Ag on the Ti sublattice at the (011) twin in C54 TiSi2, 0.88 solute atoms per nm², with a the shortest axis and c the longest / DFT-PBEsol (remark: not checked against measurements) / segregation energy from the same sort of site in bulk TiSi2 (negative if bound) (most stable site) -0.47 eV